{"formula": "In-Ga-O in the amorphous phase (In:Ga at. ratio 1:1)", "case": "O atom (bonded to 1 In and 2 Ga; 2.98 Å from the defect) at an O vacancy (charge 0; the missing O was bonded to 2 In and 1 Ga; nearest metals Ga at 1.6 Å, In at 2.0 Å, In at 2.3 Å, In at 3.6 Å and In at 3.7 Å)", "xc": "HSE06 on r2SCAN geometries", "remark": "such values missed their lab check; a learned potential made the glass", "C_Q(¹⁷O) [MHz]": 6.40}
{"formula": "In-Zn-O in the amorphous phase (In:Zn at. ratio 5:1)", "case": "O atom (bonded to 4 In; 2.97 Å from the defect) at interstitial H (charge -1; as a hydroxyl; nearest metals In at 2.6 Å, In at 2.7 Å, In at 2.7 Å, In at 3.0 Å and In at 3.1 Å)", "xc": "HSE06 on r2SCAN geometries", "remark": "such values missed their lab check; a learned potential made the glass; it may ionize in a larger cell; metals trap two of the electrons, and in HSE06 such forms are almost never as stable as charge +1; includes a lasting rearrangement of the glass", "C_Q(¹⁷O) [MHz]": -2.10}